Simulation summary

* amorphous HfO2 with 6.7 OH per nm², reaction WCl5 → WCl4* + Cl*, 1.19 nm² cell, gas at 10 Pa: transition-state theory on ωB97M-V//r2SCAN+rVV10 (remark: r2SCAN+rVV10 missed its lab check on sticking probabilities; a higher saddle may lie on the way; includes a rearrangement of the surface; one patch of a glass that a learned potential made; other bonds change too) Arrhenius activation energy at 250 °C, relative to the adsorbed state 0.41 eV, log10 of the first-order rate constant for reaction of the adsorbed species, in s⁻¹, at 250 °C 7.9, log10 of the forward rate per site in s⁻¹ at 250 °C, ignoring the reverse reaction 4.1
* Ni(CO)(PF3)⁻ + CO channel of dissociative attachment to Ni(CO)2(PF3) in the gas phase: PBE0-D3(BJ)//ωB97X-D3(BJ) (remark: not checked against measurements; the double hybrid and the other functionals disagree) 0 K thermochemical threshold energy 0.80 eV
* the reaction RuF2* → RuF* + F* on Al-terminated RuAl(100): harmonic transition-state theory on rev-vdW-DF2 (remark: this method missed its lab check on barriers; the barrier may be too low, as DFT didn't follow the whole path; an earlier saddle may be higher) log10 k_f(200 °C) in s⁻¹ 11.2, log10 k_f(300 °C) in s⁻¹ 11.6, log10 k_f(400 °C) in s⁻¹ 11.8, log10 of the reverse reaction rate per site in s⁻¹ at unit coverages and 300 °C 7.1
* a-In–Ga–Zn–O with cation ratio In:Ga:Zn = 1:3:6, O atom (bonded to 2 Ga and 1 Zn; 2.88 Å from the defect) at an O vacancy (charge +2; the missing O was bonded to 1 Ga and 3 Zn; nearest metals Zn at 2.2 Å, Ga at 2.5 Å, Zn at 2.6 Å, Zn at 2.7 Å and Zn at 3.4 Å): LAK on r2SCAN geometries (remark: such values missed their lab check; a learned potential made the glass) nuclear quadrupole coupling constant C_Q of ¹⁷O 5.19 MHz
* solution-phase reaction NH2OH + Si(OH)(OSiH3)3 → Si(ONH2)(OSiH3)3 + H2O (solvent: water), undissociated solutes at 1 mol L⁻¹ in pure water, no explicit solvent molecules: LC-ωPBE-D3(BJ)/SMD//B3LYP-D4 (remark: checked against only a few measurements) ΔG at 25 °C 14.0 kJ/mol
* adsorbate-free MgO(100), etch step *MgBr + HBr(g) → *MgBr-Br + H (on 1 O) (HBr splitting its H-Br bond; once the site has reacted with 1 HBr), cell area 1.41 nm²: RPBE//r2SCAN+rVV10 (remark: not checked against measurements; other bonds change too; the product isn't quite the equation's) energy change on forming the product from the separated reactants -0.53 eV
* monoclinic HfO2, space group P21/c, with Sn substituted on 37.5% of the cation sublattice, zero pressure, one Hf20Sn12O64 SQS: r2SCAN+rVV10 (remark: the monoclinic phase is strongly distorted) unit-cell angle β 95.0 degrees, cell volume normalised by the number of cation sites 35.02 Å^3
* Al–H bond cleavage AlH* → Al* + H* on the Al/Rh-terminated (110) face of RhAl: optB88-vdW//rev-vdW-DF2 (remark: this method puts whole depositions too far uphill) ΔE_rxn (species adsorbed separately) 0.04 eV
* monoclinic (P21/c) ZrO2 with Cr on 6.25% of the cation sites and compensating vacancies on 1.56% of the O sites, stress-free, one quasi-random Zr30Cr2O63 cell: PBEsol (remark: not checked against measurements) average ion-clamped dielectric constant ε_∞ 5.36
* θ-aluminum(III) oxide in C2/m, aluminum vacancy, charge -2, spin 1/2, on the Al site with 4 O at a mean 1.77 Å, about Cs symmetry, nucleus: Al with 6 O at 1.85 to 2.02 Å, 1.9 Å from the atom with the most spin, mean of 2 alike: DD-PBE0 on HSE06 geometries ²⁷Al C_Q 3.61 MHz, local spin population from Voronoi analysis -0.005 electrons
* gaseous CHFI⁺, singlet, cation of: fluoroiodomethyl radical: ωB97X-D3(BJ) harmonic wave number ν̃ of vibration 1 of 6 in order of increasing energy 350 cm⁻¹, harmonic wave number ν̃ of vibration 2 of 6 in order of increasing energy 736 cm⁻¹, harmonic wave number ν̃ of vibration 3 of 6 in order of increasing energy 899 cm⁻¹, harmonic wave number ν̃ of vibration 4 of 6 in order of increasing energy 1332 cm⁻¹, harmonic wave number ν̃ of vibration 5 of 6 in order of increasing energy 1444 cm⁻¹, harmonic wave number ν̃ of vibration 6 of 6 in order of increasing energy 3157 cm⁻¹
* bare (0001) face of ruthenium, reaction CoCp(CO)2 → Co(C5H5)(CO)* + CO* (CoCp(CO)2 = dicarbonyl(cyclopentadienyl)cobalt) at a full inhibitor layer of (dimethylamino)trimethylsilane (bound by SiMe3(NMe2) → SiC5H14N* + ½ H2; 1.9 per nm²), at a gas pressure of 10 Pa, in a 1.57 nm² simulation cell: transition-state theory on optB88-vdW//r2SCAN+rVV10 (remark: not checked against measurements; from a constrained structure, not a true saddle; the inhibitors move aside, over an unknown barrier; the top may be a constrained point on the way into the layer; with estimated vibrations) common logarithm of the net per-site reaction rate in s⁻¹ at 150 °C, competition from other reactions ignored -7.6, common logarithm of the net per-site reaction rate in s⁻¹ at 250 °C, competition from other reactions ignored -6.4, common logarithm of the net per-site reaction rate in s⁻¹ at 350 °C, competition from other reactions ignored -5.5
* amorphous Ga-Zn-O with Ga:Zn = 1:1, Zn atom (neighbours O at 1.90, 1.91, 1.91 and 2.35 Å; nearest metal Ga at 2.87 Å; 2.34 Å from the defect) at interstitial H (charge +1; as a hydroxyl; nearest metals Zn at 2.3 Å, Zn at 2.4 Å, Zn at 2.5 Å, Zn at 2.8 Å and Zn at 3.2 Å): HSE06 ΔSCF on r2SCAN geometries (remark: not checked against measurements; a learned potential made the glass; without the cell's charged background, about 0.2 eV higher per unit of positive charge) core-electron binding energy shift ΔCEBE of Zn 2p from the Zn mean in the defect-free film -0.21 eV
* HfO2 (polar orthorhombic Pca2₁) doped with Ba on 9.38% of the cation sublattice and charge-balanced by vacancies on 4.69% of O sites, zero pressure, one Hf29Ba3O61 SQS: r2SCAN (remark: a more distorted form of the stress-free polar phase is lower) direction-averaged clamped-strain static permittivity 23.4, static dielectric constant along the long a axis at fixed strain 21.3, strain-clamped static dielectric constant ε_bb 24.2, clamped static relative permittivity along the polar axis c 24.6
* BaPtAs2 in Cmcm, structure optimized with r2SCAN, axes chosen so that b > a > c: r2SCAN + Boltzmann transport with a constant mean free path (remark: this method missed its lab check; so anisotropic that a polycrystal's value can lie far from the mean) 295 K Hall concentration (unsigned, from the mean Hall coefficient) 2.72 ×10²² cm⁻³, Hall mobility per nm of mean free path at 295 K 1.03 cm²/Vs
* bond cleavage in N2H4* yielding NH2NH* and H* on the Mo/N-terminated (001) facet of β-phase Mo2N: harmonic transition-state theory on rev-vdW-DF2 (remark: this method missed its lab check on barriers) log10 k_f(200 °C) in s⁻¹ 9.0, log10 k_f(300 °C) in s⁻¹ 9.7, log10 k_f(400 °C) in s⁻¹ 10.2, log10 of the reverse reaction rate per site in s⁻¹ at unit coverages and 300 °C 2.5, log10 of the reactive uptake coefficient per gas-surface collision at T = 300 °C 0.0
* the aqueous equilibrium [SiO(OH)3]⁻ + HF ⇌ [SiF(OH)4]⁻: LC-ωPBE-D3(BJ)/SMD//B3LYP-D4 with no outer waters (remark: not checked against measurements, and ωB97M-V/SMD's mean absolute error on binding constants is 8.1 log units) log K at 25 °C 9.3
* a Si vacancy near the interface of SiO2 on the polar faces of 4H-SiC, 6.4 Å into the 4H-SiC from interface 2, the C face, (000-1), of 4H-SiC against SiO2, at a site bonded to 4 C: HSE06 (remark: one site in one model; shallow levels aren't counted; the defect moves or rebonds away from this site) trap charge state in equilibrium with E_F at E_v of 4H-SiC 2 e, stable charge state for E_F at the 4H-SiC conduction band minimum -3 e
* the gas-phase ion-pair formation e⁻ + HfI(NMe2)2 → HfI(NMe2)⁺ + NMe2⁻ + e⁻: ωB97M-V//ωB97X-D3(BJ) (remark: not checked against measurements) 0 K thermochemical threshold energy 10.00 eV
* Sn adatom on a free-standing 1H-MoS2 monolayer with a V_S2 column vacancy (top and bottom S of the same column missing): RPBE on r2SCAN+rVV10 geometries (remark: not checked against measurements; the top is a crossing of two electronic states; assumes that the spin changes freely) energy barrier for passing through the monolayer from the landing site 4.18 eV
* pair of neutral Cl and Ru atoms in vacuum, state: lowest found, energy reference: free atoms: scalar-relativistic CCSD(T) (remark: not checked against measurements) interaction energy ΔE_int at 1.4 Å 14.88 eV, interaction energy ΔE_int at 1.5 Å 8.175 eV, interaction energy ΔE_int at 1.6 Å 3.584 eV, interaction energy ΔE_int at 1.8 Å -1.278 eV, interaction energy ΔE_int at 2 Å -3.082 eV
* 2H-moly disulfide, interstitial ruthenium: DD-RSH-CAM (remark: a lower state may be missing; less sure for a partly filled d or f shell; a charge may not be stable; this method missed its lab check) (+1/+2) level relative to the valence band maximum 0.43 eV, (+1/+2) level's depth below the conduction band minimum 1.04 eV, (0/+1) level relative to the valence band maximum 0.58 eV, (0/+1) level's depth below the conduction band minimum 0.89 eV, (−2/−1) level relative to the valence band maximum 1.28 eV, (−2/−1) level's depth below the conduction band minimum 0.19 eV
* quartz (silicon(IV) oxide) in P3221, platinum-on-silicon substitution, global-minimum configuration found for each charge state: HSEsol (remark: a doubtful state; the supercell may bias an open shell's anisotropy; depends on the cell's size; not checked against measurements) formation energy shift per percent of tensile biaxial (001) strain, q = -1, at E_F = E_V -112 meV/%, strain derivative of the defect formation energy for uniaxial stress along [100] (tensile strain positive), charge state -1, E_F at the VBM, minimum over defect orientations -82 meV/%, maximum strain derivative of the defect formation energy over orientations, uniaxial tension along [100], charge state -1, Fermi level at the VBM 5 meV/%
* the reaction SiN(CH3)2* → N(CH3)2* + Si* on Ni-terminated δ-Ni2Si(100) (axes b < a < c): harmonic transition-state theory on rev-vdW-DF2 (remark: this method missed its lab check on barriers) log10 k_f(200 °C) in s⁻¹ 3.6, log10 k_f(300 °C) in s⁻¹ 5.1, log10 k_f(400 °C) in s⁻¹ 6.2